Computed values

NbMnZn [P-62m] by r²SCAN → net spin moment 0.71 μ_B/atom
BaSr(CO3)2 [Pmn21, no. 31] by r²SCAN → net spin moment 0.00 μ_B/atom
Co3(PO4)2(OH)2 [P-1, no. 2] by r²SCAN+U → net spin moment 0.06 μ_B/atom
LiMn2F6 [Pc, no. 7] by PBE+U → net spin moment 1.00 μ_B/atom
C40 VSi2 [P6222] by r²SCAN → net spin moment 0.06 μ_B/atom
NaCu2GeTe4 [I-42m, no. 121] by r²SCAN → net spin moment 0.00 μ_B/atom
LiB2 [P6/mmm, no. 191] by r²SCAN → net spin moment 0.00 μ_B/atom
AgBiTe2 [P3m1] by r²SCAN+rVV10 → net spin moment 0.00 μ_B/atom
SrEuGa4H4 [P-3m1, no. 164] by r²SCAN → net spin moment 0.70 μ_B/atom
Li4MgNi3O8 [R-3m, no. 166] by r²SCANh → net spin moment 0.12 μ_B/atom
InAlO3 [R3c, no. 161] by PBE → net spin moment 0.00 μ_B/atom
FeAu(CN)3 [P21/m] by r²SCAN → net spin moment 0.00 μ_B/atom
SrTa2O6 [Cmcm] by r²SCAN → net spin moment 0.00 μ_B/atom
Mg2MnN3 [Cmc21, no. 36] by PBE → net spin moment 0.00 μ_B/atom
CoMnF6 [P2/c] by r²SCAN+U → net spin moment 0.00 μ_B/atom
Cs2MnF5 [C2, no. 5] by r²SCAN+U+rVV10 (remark: the magnetic order is undecided) → net spin moment 0.50 μ_B/atom